tellurium(IV) oxide [C2/c], point defect Sc_Te, site fraction 1/8
functional: optB88-vdW
remark: doubtful: it includes the strain energy of another functional's geometry
energy of substitution: -4.64 eV